Calculated properties

HSE06 gives Li2SiSe2S in Cmc21 a ΔE_f of -1.0 eV/atom.